When CdI2-type HfTe2 is calculated with r²SCAN+D3(BJ), the N(E) within ~0.2 eV of EF is 0.167 states/eV per atom and the mean Fermi speed is 3.626 10⁵ m/s.
We ran DFT (PBEsol) on trigonal V2TiSi2C5 (No. 156) and found that its N(E) within ~0.2 eV of EF is 0.453 states/eV per atom.